HSE06 hybrid DFT predicts that BeB2O4 in Pc has a magnetic moment of 0.0 μB per atom.